Calculated properties

When MnFeO3 (Cc) is calculated with r2SCAN with spin-orbit coupling in second variation (remark: hardly tested for such a crystal), the r2SCAN orbital moment on the atom with the largest magnetic moment is 0.015 μB.

When a D022 VPd3(001) slab is calculated with r²SCAN, the workfunction is 4.5 eV.

We ran r²SCAN on TlZn2AuO4 (R-3m) and found that its volume is 14 Å^3/atom.

When ZnMnO2 (P3m1) is calculated with r2SCAN+U, the E(lowest collinear) − E(spin spiral) is 5.1 meV per magnetic atom and the canting angle from collinear alignment of the spin spiral's closest spins that rotate relative to each other is 69 °.